Simulation summary

the gas-phase reaction CoCp(CO)(NCMe) → CoCp(NCMe) + CO (NCMe: acetonitrile) was studied in PBE0-D3(BJ) (remark: a ground state's spin is unsure), where its interatomic distance from cobalt to the carbon atom of the leaving ligand in the reactant equals 1.718 Å, its total bond order to the leaving ligand (Wiberg-Mayer analysis) equals 1.06, its inverse compliance constant of the breaking bond equals 350 N/m, its QTAIM charge of the leaving ligand in the reactant equals -0.26 e and its non-ZPE-corrected dissociation energy to fragments in their unrelaxed geometries equals 143 kJ mol⁻¹. Within PBE0-D3(BJ), the gas-phase reaction Co(CO)2(NO)(CNMe) → Co(CO)(NO)(CNMe) + CO (CNMe: methyl isocyanide) is found to have an interatomic distance from cobalt to the carbon atom of the leaving ligand in the reactant of 1.794 Å, a total bond order to the leaving ligand (Wiberg-Mayer analysis) of 0.70, an inverse compliance constant of the breaking bond of 237 N/m, a QTAIM charge of the leaving ligand in the reactant of -0.17 e and a non-ZPE-corrected dissociation energy to fragments in their unrelaxed geometries of 172 kJ mol⁻¹. the gas-phase reaction CoCl(CO)4 → CoCl(CO)3 + CO was studied in PBE0-D3(BJ) (remark: a ground state's spin is unsure), where its interatomic distance from cobalt to the carbon atom of the leaving ligand in the reactant equals 1.817 Å, its total bond order to the leaving ligand (Wiberg-Mayer analysis) equals 0.60, its inverse compliance constant of the breaking bond equals 190 N/m, its QTAIM charge of the leaving ligand in the reactant equals -0.06 e and its non-ZPE-corrected dissociation energy to fragments in their unrelaxed geometries equals 151 kJ mol⁻¹. the gas-phase reaction CoCp(C2H4)(CO) → CoCp(CO) + C2H4 was studied in PBE0-D3(BJ), where its interatomic distance from cobalt to the carbon atom of the leaving ligand in the reactant equals 1.991 Å, its total bond order to the leaving ligand (Wiberg-Mayer analysis) equals 1.05, its QTAIM charge of the leaving ligand in the reactant equals -0.19 e and its non-ZPE-corrected dissociation energy to fragments in their unrelaxed geometries equals 169 kJ mol⁻¹. the gas-phase reaction CoEt(CO)4 → Co(CO)4 + Et was studied in PBE0-D3(BJ), where its interatomic distance from cobalt to the carbon atom of the leaving ligand in the reactant equals 2.073 Å, its total bond order to the leaving ligand (Wiberg-Mayer analysis) equals 0.55, its inverse compliance constant of the breaking bond equals 144 N/m, its QTAIM charge of the leaving ligand in the reactant equals -0.12 e and its non-ZPE-corrected dissociation energy to fragments in their unrelaxed geometries equals 201 kJ mol⁻¹. the gas-phase reaction Co(C2H4)(CO)2(NO) → Co(CO)2(NO) + C2H4 was studied in PBE0-D3(BJ), where its interatomic distance from cobalt to the carbon atom of the leaving ligand in the reactant equals 2.135 Å, its total bond order to the leaving ligand (Wiberg-Mayer analysis) equals 0.57, its QTAIM charge of the leaving ligand in the reactant equals -0.03 e and its non-ZPE-corrected dissociation energy to fragments in their unrelaxed geometries equals 144 kJ mol⁻¹. Within PBE0-D3(BJ), the gas-phase reaction Co(C2H4)(CO)2(NO) → Co(C2H4)(CO)(NO) + CO is found to have an interatomic distance from cobalt to the carbon atom of the leaving ligand in the reactant of 1.785 Å, a total bond order to the leaving ligand (Wiberg-Mayer analysis) of 0.71, an inverse compliance constant of the breaking bond of 245 N/m, a QTAIM charge of the leaving ligand in the reactant of -0.16 e and a non-ZPE-corrected dissociation energy to fragments in their unrelaxed geometries of 174 kJ mol⁻¹. Within PBE0-D3(BJ), the gas-phase reaction Co(CO)2(NO)(thf) → Co(CO)(NO)(thf) + CO (thf: tetrahydrofuran) is found to have an interatomic distance from cobalt to the carbon atom of the leaving ligand in the reactant of 1.803 Å, a total bond order to the leaving ligand (Wiberg-Mayer analysis) of 0.76, an inverse compliance constant of the breaking bond of 230 N/m, a QTAIM charge of the leaving ligand in the reactant of -0.21 e and a non-ZPE-corrected dissociation energy to fragments in their unrelaxed geometries of 170 kJ mol⁻¹.